Computed values

Compound  System  Theory  Remark  Result
amorphous In-Ga-Zn-O (In:Ga:Zn = 1:4:1)  O atom (bonded to 2 In and 1 Zn; 3.84 Å from the defect) at an O vacancy holding one H (charge -1; as H on metal; the missing O was bonded to 2 Ga and 1 Zn; nearest metals Zn at 1.6 Å, Ga at 1.7 Å, Ga at 1.9 Å, Ga at 3.2 Å and Ga at 3.2 Å)  r2SCAN meta-GGA  such values missed their lab check; a learned potential made the glass; metals trap two of the electrons, and in HSE06 such forms are almost never as stable as charge +1  ¹⁷O quadrupole coupling constant (C_Q) 5.57 MHz; ηQ 0.46
amorphous In-Ga-Zn-O (In:Ga:Zn = 10:1:1)  O atom (bonded to 2 In and 2 Zn; 3.43 Å from the defect) at an O vacancy (charge 0; the missing O was bonded to 4 In; nearest metals In at 1.7 Å, In at 2.0 Å, In at 2.5 Å, In at 2.9 Å and Zn at 3.7 Å)  HSE06 on r²SCAN geometries  such values missed their lab check; a learned potential made the glass  ¹⁷O quadrupole coupling constant (C_Q) 1.70 MHz
amorphous gallium zinc oxide with an atomic Ga:Zn ratio of 1:1  O atom (bonded to 2 Ga and 2 Zn; to 2 Ga and 1 Zn without the defect; 2.66 Å from the defect) at an O vacancy holding two H (charge 0; as two H on metals; the missing O was bonded to 2 Ga and 1 Zn; nearest metals Ga at 1.8 Å, Ga at 2.1 Å, Zn at 2.1 Å, Ga at 3.5 Å and Zn at 3.7 Å)  LAK on r²SCAN geometries  such values missed their lab check; a learned potential made the glass; the sign means little, as η is near 1  ¹⁷O quadrupole coupling constant (C_Q) 2.55 MHz
amorphous indium zinc oxide with an atomic In:Zn ratio of 2:1  O atom (bonded to 3 In and 1 Zn; 3.65 Å from the defect) (the higher in coupling of 2 such) at interstitial H (charge -1; as a hydroxyl; nearest metals Zn at 2.5 Å, In at 2.5 Å, Zn at 2.5 Å, In at 2.9 Å and Zn at 3.1 Å)  HSE06 on r²SCAN geometries  such values missed their lab check; a learned potential made the glass; it may ionize in a larger cell; metals trap two of the electrons, and in HSE06 such forms are almost never as stable as charge +1  ¹⁷O quadrupole coupling constant (C_Q) 2.08 MHz
amorphous gallium zinc oxide with an atomic Ga:Zn ratio of 5:1  O atom (bonded to 2 Ga and 1 Zn at 1.82 to 1.88 Å), defect-free, quenched sample 7  r²SCAN with semicore states  such values missed their lab check; a learned potential made the glass  ¹⁷O quadrupole coupling constant (C_Q) 5.95 MHz
amorphous indium gallium oxide with an atomic In:Ga ratio of 1:1  O atom (bonded to 3 In; 3.41 Å from the defect) at an O vacancy holding one H (charge +1; as H on metal; the missing O was bonded to 1 In and 2 Ga; nearest metals Ga at 1.9 Å, Ga at 1.9 Å, In at 2.4 Å, In at 3.4 Å and Ga at 3.5 Å)  LAK on r²SCAN geometries  such values missed their lab check; a learned potential made the glass  ¹⁷O quadrupole coupling constant (C_Q) 5.04 MHz
amorphous gallium zinc oxide with an atomic Ga:Zn ratio of 2:1  O atom (bonded to 2 Ga and 2 Zn at 1.85 to 2.24 Å), defect-free, quenched sample 5  LAK on r²SCAN geometries  such values missed their lab check; a learned potential made the glass  ¹⁷O quadrupole coupling constant (C_Q) 2.56 MHz
amorphous In-Ga oxide (In:Ga = 1:5)  O atom (of a hydroxyl; neighbours Ga at 2.10 Å (which has 6 O), In at 2.13 Å (6 O), In at 2.33 Å (5 O); H at 0.980 Å; 0.98 Å from the defect) at interstitial H (charge +1; as a hydroxyl; nearest metals Ga at 2.3 Å, In at 2.4 Å, Ga at 2.5 Å, In at 2.7 Å and Ga at 2.8 Å)  HSE06 on r²SCAN geometries  such values missed their lab check; a learned potential made the glass  ¹⁷O quadrupole coupling constant (C_Q) 5.25 MHz; ηQ 0.68
amorphous In-Zn oxide (In:Zn = 5:1)  O atom (bonded to 2 In and 1 Zn; 2.96 Å from the defect) at interstitial H (charge +1; as a hydroxyl; nearest metals In at 2.5 Å, In at 2.6 Å, In at 2.7 Å, In at 2.8 Å and Zn at 2.9 Å)  r2SCAN meta-GGA  such values missed their lab check; a learned potential made the glass  ¹⁷O quadrupole coupling constant (C_Q) -3.82 MHz; ηQ 0.62
non-crystalline InGaZnO4 formed by cooling at 3 kelvin per picosecond  O atom (bonded to 2 In and 1 Ga; 3.21 Å from the defect) at an O vacancy holding two H (charge +2; as one H on metal and a hydroxyl; the missing O was bonded to 2 In and 2 Zn; nearest metals In at 2.1 Å, In at 2.1 Å, Zn at 2.2 Å, Zn at 2.5 Å and Ga at 3.4 Å)  r2SCAN meta-GGA  such values missed their lab check; a learned potential made the glass  ¹⁷O quadrupole coupling constant (C_Q) 3.82 MHz; ηQ 0.14
amorphous indium gallium oxide with an atomic In:Ga ratio of 3:1  O atom (bonded to 3 In and 1 Ga; 3.00 Å from the defect) at interstitial H (charge -1; as a hydroxyl; nearest metals In at 2.6 Å, In at 2.6 Å, In at 2.7 Å, In at 2.7 Å and In at 3.1 Å)  r2SCAN meta-GGA  such values missed their lab check; a learned potential made the glass; metals trap two of the electrons, and in HSE06 such forms are almost never as stable as charge +1; includes a lasting rearrangement of the glass  ¹⁷O quadrupole coupling constant (C_Q) -2.67 MHz; ηQ 0.59
amorphous In-Ga-Zn-O (In:Ga:Zn = 2:1:3)  O atom (bonded to 1 In, 1 Ga and 1 Zn; 2.83 Å from the defect) at an O vacancy holding two H (charge +2; as one H on metal and a hydroxyl; the missing O was bonded to 2 In and 2 Zn; nearest metals In at 2.1 Å, In at 2.2 Å, Zn at 2.6 Å, Zn at 3.1 Å and Zn at 3.2 Å)  LAK on r²SCAN geometries  such values missed their lab check; a learned potential made the glass  ¹⁷O quadrupole coupling constant (C_Q) 4.63 MHz
amorphous indium zinc oxide with an atomic In:Zn ratio of 1:1  O atom (bonded to 2 In and 2 Zn; to 1 In and 2 Zn without the defect; 3.47 Å from the defect) at an O vacancy (charge +2; the missing O was bonded to 2 In and 2 Zn; nearest metals In at 2.2 Å, Zn at 2.3 Å, Zn at 2.5 Å, In at 2.7 Å and Zn at 2.9 Å)  LAK on r²SCAN geometries  such values missed their lab check; a learned potential made the glass; includes a lasting rearrangement of the glass  ¹⁷O quadrupole coupling constant (C_Q) -0.90 MHz
amorphous indium zinc oxide with an atomic In:Zn ratio of 1:2  O atom (bonded to 2 In and 2 Zn; 3.89 Å from the defect) at interstitial H (charge -1; as a hydroxyl; nearest metals In at 2.5 Å, In at 2.6 Å, In at 2.8 Å, In at 2.9 Å and In at 3.3 Å)  LAK on r²SCAN geometries  such values missed their lab check; a learned potential made the glass; metals trap two of the electrons, and in HSE06 such forms are almost never as stable as charge +1; includes a lasting rearrangement of the glass; the sign means little, as η is near 1  ¹⁷O quadrupole coupling constant (C_Q) 1.14 MHz
amorphous indium zinc oxide with an atomic In:Zn ratio of 1:5  O atom (bonded to 2 In and 2 Zn; 3.36 Å from the defect) at interstitial H (charge -1; as a hydroxyl; nearest metals Zn at 2.4 Å, Zn at 2.4 Å, Zn at 2.7 Å, Zn at 2.7 Å and Zn at 3.0 Å)  HSE06 on r²SCAN geometries  such values missed their lab check; a learned potential made the glass; it may ionize in a larger cell; metals trap two of the electrons, and in HSE06 such forms are almost never as stable as charge +1; includes a lasting rearrangement of the glass  ¹⁷O quadrupole coupling constant (C_Q) 1.70 MHz
amorphous In-Ga-Zn-O (In:Ga:Zn = 1:2:1)  O atom (bonded to 2 Ga and 1 Zn at 1.82 to 1.93 Å) (the higher in coupling of 2 such), defect-free, quenched sample 7  r²SCAN with semicore states  such values missed their lab check; a learned potential made the glass  ¹⁷O quadrupole coupling constant (C_Q) 5.45 MHz
amorphous In-Ga oxide (In:Ga = 1:2)  O atom (bonded to 2 In and 2 Ga; 2.89 Å from the defect) at an O vacancy (charge 0; the missing O was bonded to 2 Ga; nearest metals Ga at 1.6 Å, Ga at 1.7 Å, Ga at 2.6 Å, In at 3.3 Å and In at 3.5 Å)  LAK on r²SCAN geometries  such values missed their lab check; a learned potential made the glass  ¹⁷O quadrupole coupling constant (C_Q) -2.90 MHz
am-Ga2O3  O atom (bonded to 3 Ga at 1.84 to 2.04 Å) (the lower in coupling of 2 such), defect-free, quenched sample 7  LAK on r²SCAN geometries  such values missed their lab check; a learned potential made the glass  ¹⁷O quadrupole coupling constant (C_Q) 4.45 MHz
amorphous indium gallium oxide with an atomic In:Ga ratio of 2:1  O atom (bonded to 2 In and 1 Ga; 3.72 Å from the defect) at interstitial H (charge -1; as H on metal; nearest metals In at 1.7 Å, Ga at 2.6 Å, In at 2.8 Å, In at 3.0 Å and In at 3.4 Å)  HSE06 on r²SCAN geometries  such values missed their lab check; a learned potential made the glass; usually not the lowest form at this charge; includes a lasting rearrangement of the glass  ¹⁷O quadrupole coupling constant (C_Q) 4.95 MHz
amorphous In-Ga-Zn-O (In:Ga:Zn = 2:3:1)  O atom (bonded to 2 In, 1 Ga and 1 Zn; 2.64 Å from the defect) at interstitial H (charge -1; as H on metal; nearest metals Ga at 1.6 Å, Ga at 2.3 Å, Ga at 2.5 Å, Ga at 2.7 Å and Ga at 3.0 Å)  r2SCAN meta-GGA  such values missed their lab check; a learned potential made the glass; usually not the lowest form at this charge  ¹⁷O quadrupole coupling constant (C_Q) 3.43 MHz; ηQ 0.55
amorphous In-Ga-Zn-O (In:Ga:Zn = 3:1:1)  O atom (bonded to 3 In and 1 Ga at 1.85 to 2.59 Å), defect-free, quenched sample 8  r²SCAN with semicore states  such values missed their lab check; a learned potential made the glass  ¹⁷O quadrupole coupling constant (C_Q) 3.21 MHz
amorphous In-Ga-Zn oxide (In:Ga:Zn = 4:1:1)  O atom (bonded to 2 In, 1 Ga and 1 Zn at 1.99 to 2.17 Å), defect-free, quenched sample 5  LAK on r²SCAN geometries  such values missed their lab check; a learned potential made the glass; the sign means little, as η is near 1  ¹⁷O quadrupole coupling constant (C_Q) -1.90 MHz
amorphous In-Ga-Zn-O (In:Ga:Zn = 5:1:3)  O atom (bonded to 2 In and 2 Zn; 2.68 Å from the defect) at interstitial H (charge -1; as a hydroxyl; nearest metals In at 2.5 Å, In at 2.5 Å, Zn at 2.5 Å, In at 2.6 Å and In at 2.7 Å)  LAK on r²SCAN geometries  such values missed their lab check; a learned potential made the glass; it may ionize in a larger cell; metals trap two of the electrons, and in HSE06 such forms are almost never as stable as charge +1; includes a lasting rearrangement of the glass  ¹⁷O quadrupole coupling constant (C_Q) -1.84 MHz
am-In2O3  O atom (bonded to 3 In; 3.28 Å from the defect) at interstitial H (charge +1; as a hydroxyl; nearest metals In at 2.6 Å, In at 2.7 Å, In at 2.7 Å, In at 2.9 Å and In at 2.9 Å)  HSE06 on r²SCAN geometries  such values missed their lab check; a learned potential made the glass  ¹⁷O quadrupole coupling constant (C_Q) 2.39 MHz